First-principles data

## Tl3SbS3 (R3m, rhombohedral)
HSE06 results
magnetic moment: 0.00 μ_B/atom

## NdNiGe3 (Cmmm, orthorhombic)
r2SCAN results
compression modulus: 103 GPa

## Fe3GaSi2 (P6/mmm, hexagonal)
r2SCAN results
elongation ratio of the Wulff shape: 1.15
flatness of the Wulff construction: 1
proportion of the equilibrium particle surface occupied by the dominant facet type: 40 %
average surface energy γ_avg of the Wulff particle: 1.957 J/m2
E_f of a 5 nm nanoparticle: -0.001 eV atom⁻¹
sphericity Ψ of the equilibrium particle shape: 0.95

## Ba3SiO5 (tribarium silicate) (I4/mcm, tetragonal)
G0W0 from r2SCAN (with r2SCAN's spin-orbit coupling added) results
calculated direct QP gap (G₀W₀+SOC): 5.69 eV
calculated offset of the smallest direct gap above the band gap in G0W0 with SOC: 0.03 eV

## Zn7Ta8VO28 (P1, triclinic)
r2SCAN results
compression modulus: 124 GPa

## AgSb2As (P4mm, tetragonal)
r2SCAN results
calculated energy band gap: 0.00 eV

## Tm2Hg (Pnma, orthorhombic)
r2SCAN results
remark: 4f moments left out
magnetic moment: 0.00 μ_B/atom

## Ti2Mo2C3 (C2/m)
LDA results
E_f: -0.64 eV atom⁻¹

## FeCo4Ga3 (P4/mmm, tetragonal)
r2SCAN results
E_f: -0.20 eV atom⁻¹

## PbGe2I6 (R-3m, rhombohedral)
DD-RSH-CAM with spin-orbit coupling results
calculated energy band gap: 2.62 eV

## LiMg3Pt4 (P4/mmm, tetragonal)
r2SCAN results
E_f: -0.83 eV atom⁻¹

## FeCo4Ga (C2/m), double counting: fixed, kelvin: 600
r2SCAN+DMFT at 600 K with a fixed double counting results
proportion of states on the magnetic ions at the poorer edge of the DMFT band gap, defined as 0 if the gap is absent or set by a broad band: 0.00 %

## Fe3CoGa (Cm)
r2SCAN results
calculated energy band gap: 0.00 eV

## Ho2CF2 (P-3m1, trigonal)
HSE06 results
remark: 4f levels left out
calculated direct gap Eg^dir: 2.12 eV
calculated fundamental gap including spin–orbit effects: 1.92 eV

## Zn3(AsO4)2 (zinc arsenate) (P21/c, monoclinic)
r2SCAN+rVV10 results
E_f: -1.55 eV atom⁻¹

## YTaC2 (R-3m, rhombohedral)
r2SCAN results
magnetic moment: 0.00 μ_B/atom

## LaNi2Si (R-3m, rhombohedral)
r2SCAN results
ρ(300 K): 16.4 μΩ·cm

## UMn6Ge6 (P6/mmm, hexagonal)
r2SCAN results
remark: the magnetic order is undecided
site magnetic moment (max.): 2.64 μ_B
Js: 0.73 T
absolute DOS spin polarization at EF: 15 %
energy gain of the FM state over the most stable alternative spin configuration: -23 meV per magnetic atom

## LuTaRu2 (Fm-3m, cubic)
r2SCAN results
elastic shear modulus: 93 GPa
Young's modulus: 243 GPa

## KNdTe2 (R-3m)
r2SCAN+rVV10 results
remark: 4f moments left out
magnetic moment: 0.00 μ_B/atom

## Mg2VO4Br (Pbcm), F on O's site
the study of a defect in HSE06 (on r2SCAN's structures) results
HSE06 dopant donor ionization energy EC − ED: 2.04 eV
HSE06 trap depth of the deepest defect level, relative to the nearest band edge: 1.98 eV

## Hg2ZnS3 (Cmc21, orthorhombic)
HSE06 results
calculated energy band gap: 1.26 eV

## C2N2 (dicyanogen) (Pa-3, cubic)
HSE06 results
calculated energy band gap: 6.37 eV

## PdAl3(12-1) surface (P21/m, monoclinic)
r2SCAN results
vacuum work function: 4.31 eV

## Bi4GeSe4 (P-3m1, trigonal)
r2SCAN+rVV10 results
magnetic moment: 0.00 μ_B/atom

## Zn3Te2Se (Cc, monoclinic)
HSE06 results
calculated direct gap Eg^dir: 2.16 eV
calculated fundamental gap including spin–orbit effects: 1.92 eV

## ScTi (P-6m2, hexagonal)
r2SCAN+rVV10 results
density: 3.73 g/cm^3
formation energy with respect to competing phases: 125 meV per atom
cohesion energy: 4.44 eV atom⁻¹
total density of states (TDOS) at EF: 1.14 per eV per atom

## Ba4Nb2WO12 (R3m, rhombohedral)
r2SCAN results
cell volume per atom: 14.3 Å³ per atom

## NbSe4(110) surface (P4/mcc, tetragonal)
RPBE results
H adsorption energy (RPBE): -0.13 eV

## CuMgO2(201) surface (Cmme, orthorhombic)
r2SCAN+rVV10 results
surface energy per unit area: 1.15 J/m2

## MgCd3Te4 (Amm2), interstitial Al
r2SCAN+rVV10 results
remark: may include the filling of a band
voltage for inserting one aluminum atom: -1.01 V

## betaII-lithium manganese silicate
r2SCAN+U results
E_f: -2.63 eV atom⁻¹